First-principles data

[DFT (PBE)] MgSnO3 [R3c], -3% uniaxial strain along [0001] (remark: doubtful): min. optical phonon freq. at Γ (imag. as negative) = 186.7 1/cm
[HSE06 hybrid DFT] monoclinic Nb₄Li₂O₁₁ [No. 12], at 9 GPa: calculated energy gap = 4.0 eV
[DFT (PBE)] monoclinic ordered Pb₃Hg₀.₅Zn₀.₅Te₄ [No. 10]: ΔHf = -0.3 eV/atom
[DFT (PBE)] rhombohedral VCrO₃ [No. 155], -2% biaxial strain in the (0001) plane: mean atomic volume = 10 Å^3/atom
[PBEsol+D3] β-NaFeO2-type magnesium silicon nitride, +1.6% biaxial strain in the (001) plane, other dimensions held: effective mass of electrons = 0.33 m_e
[HSE06@PBE] rhombohedral ordered CdGe₀.₅Si₀.₅O₃ [No. 146]: calculated energy gap = 3.7 eV
[DFT (PBE)] rhombohedral BAl₅N₆ [No. 155]: crystallographic density Dx = 3.231 g/cm^3, average nearest-neighbor distance ⟨dNN⟩ = 1.737 Å, cell parameter a = 5.404 Å, lattice parameter c = 14.01 Å, mean B-site bond distance (CN = 5) = 1.975 Å
[MS2] trigonal TaHf₂Se₆ [No. 164]: density of states N(E) averaged over approximately EF ± 0.2 eV = 0.283 states/eV per atom
[r2SCAN meta-GGA] Cs2AuTlI6 [P4/mmm], at 2 GPa: cell parameter a = 5.884 Å, lattice parameter c = 11.56 Å, crystallographic density Dx = 5.925 g/cm^3, average nearest-neighbor distance ⟨dNN⟩ = 3.105 Å, minimum first-shell distance around Au = 2.750 Å, distance from gold to the furthest atom in its first coordination sphere = 2.750 Å
[SevenNet-l3i5 (machine-learned potential)] orthorhombic ordered Hf₀.₂₅Ti₀.₇₅O₂ [No. 71]: ΔHf = -3.1 eV/atom
[DFT (PBE)] tetragonal Cr₂CuScS₄ [No. 123]: maximum site-projected spin moment = 0.947 Bohr magnetons
[DFT (PBEsol)] rhombohedral ordered Mg₀.₅Zn₀.₅SnO₃ [No. 146]: cell parameter a = 5.290 Å, lattice parameter c = 14.09 Å, crystallographic density Dx = 6.172 g/cm^3, average nearest-neighbor distance ⟨dNN⟩ = 2.035 Å, minimum first-shell distance around Sn = 2.032 Å, distance from tin to the furthest atom in its first coordination sphere = 2.147 Å
[PBE+D3(BJ)] monoclinic ordered Hf₀.₅Zr₀.₅S₂ [No. 10], +2% biaxial strain in the (100) plane: min. optical phonon freq. at Γ (imag. as negative) = 59.76 1/cm
[DFT (PBEsol)] cubic RuGe [No. 221], on the lattice of RuSi: bulk elastic modulus = 362 GPa
[PET-MAD-S 1.6 (machine-learned potential)] cubic ordered Cd₀.₂₅Zn₀.₇₅S [No. 215]: mean atomic volume = 21 Å^3/atom
[EAM (force field)] L10 FeNi, -1.5% biaxial strain in the (001) plane: elastic strain energy = 2.145 meV atom⁻¹, mean in-plane stress (negative in compression) = -2.134 GPa